MoSiC2(11-20) slab (space group #186), slab thickness = 7.8 Å / rev-vdW-DF2 / work function φ: 4.82 eV
WReS2Te2 (space group #6), freestanding sheet, 2-layer stack / LDA (remark: doubtful) / work function φ: 4.10 eV
InAuNiSn(11-20) slab (space group #156), slab thickness = 8.4 Å / GGA-PBE / work function φ: 4.34 eV
Co, (111) film, about 14 Å thick, with Ni for the outermost Co / GGA-PBE / work function φ: 4.85 eV
Cd3SSe2 (space group Immm), (001) surface, 5.9 Å film / r²SCAN / work function φ: 5.08 eV
TiRuSi, slab cut parallel to the (001) plane, approximately 7 Å thick, indexed in the ordered unit cell, with Al on the outermost Si sites / GGA-PBE / work function φ: 3.71 eV
CoFe3(110) slab (space group #123), slab thickness = 4.0 Å / PW91 / work function φ: 4.55 eV
YNiAl (space group P-62m), (10-10) surface, 18.1 Å film / GGA-PBE / work function φ: 3.03 eV
NbWMo, (010) film, about 9 Å thick (on the ordered crystal's own axes), with Ta for the outermost Mo / PBEsol+SOC / work function φ: 4.77 eV
Hf2Pd, slab cut parallel to the (100) plane, approximately 8 Å thick, with Au on the outermost Pd sites / r2SCAN+D3(BJ) / work function φ: 3.56 eV
MoRu3(0001) slab (space group #194), slab thickness = 6.4 Å / GGA-PBEsol / work function φ: 5.01 eV
CrMoCN (space group P3m1), (11-20) surface, 7.0 Å film / GGA-PBE (remark: doubtful) / work function φ: 4.18 eV
C14 ZrAl2 (space group P63/mmc), (10-10) surface, 13.7 Å film / GGA-PBEsol / work function φ: 3.88 eV
SnSTe (space group #156), freestanding sheet, 3-layer stack / r2SCAN+D3(BJ) (remark: doubtful) / work function φ: 5.02 eV
rutile VO2(100) slab, slab thickness = 6.8 Å / GGA-PBE / work function φ: 5.59 eV [lab value: VO2 (P21/c): work function 4.81 eV]
BaSnPCl (space group #160), freestanding sheet, 4-layer stack / optB88-vdW (remark: doubtful) / work function φ: 3.44 eV
TiRuO4(100) slab (space group #113), slab thickness = 9.3 Å / GGA-PBEsol / work function φ: 6.36 eV
Cu3Zn (space group Pmmm), (110) surface, 6.3 Å film / GGA-PBEsol / work function φ: 4.81 eV
hcp Ni(0001) slab, slab thickness = 12.1 Å / GGA-PBEsol / work function φ: 5.25 eV [lab value: Ni (Fm-3m): work function 5.15 eV (clean metal electrode)]
L10 AuCu (space group P4/mmm), (110) surface, 10.3 Å film / GGA-PBE / work function φ: 4.82 eV
Hf2NbN3 (space group Cmcm), (001) surface, 8.9 Å film / r2SCAN+rVV10 / work function φ: 2.35 eV
pseudobrookite-type Ti3O5(001) slab, slab thickness = 9.7 Å / r²SCAN / work function φ: 2.98 eV
GeSb2SeTe3 (space group R3m), sheet, 2 layers / rev-vdW-DF2 (remark: doubtful) / work function φ: 4.22 eV
ZrNi4As2 (space group P42/mnm), (001) surface, 7.4 Å film / GGA-PBEsol / work function φ: 4.60 eV